MS0 run on hexagonal TaW4MoN6 (#187) (remark: doubtful: it includes the strain energy of another functional's geometry) finished: E_form = -0.18 eV atom⁻¹
vdW-DF3-opt1 run on tetragonal Hf3Fe2Ni (#123) finished: average DOS within approximately ±0.4 eV of the Fermi level = 0.774 states/eV per atom
r2SCAN run on orthorhombic Co10NiPtAl4 (#44), -4.5% uniaxial deformation along [100], cell otherwise fixed (remark: doubtful: the cells may be in different spin or electronic states, so their differences needn't come from the stated change) finished: average DOS within approximately ±0.4 eV of the Fermi level = 0.869 states/eV per atom, spin polarization near the Fermi level = -68.60 %, maximum local spin moment = 1.601 μ_B
rVV10 run on triclinic C16H14IN3S2 (#1), external pressure of 4.5 GPa (remark: doubtful: the cell isn't fully relaxed) finished: V/N = 9.3 Å^3/atom
PBEsol run on tetragonal Ti2CrIr2NiIn2 (#115) finished: incompressibility = 190 GPa
LDA run on CoNiAg14 (Cmmm) finished: net spin moment = 0.08 μ_B/atom
HSE06 run on orthorhombic Na2CdBr4 (#65), uniaxially strained by -0.75% along [001] finished: E_onset (α = 10 μm⁻¹) = 5.322 eV, reflectance (589 nm) = 7.721 %, n(589 nm) = 1.770, imaginary part of the refractive index at 589 nm = 0.000, n(193 nm) = 2.129, imaginary part of the refractive index at 193 nm = 0.521
PBEsol run on tetragonal MnCo2In3 (#123) (remark: without LO-TO splitting) finished: ω_max(Γ) = 214 cm-1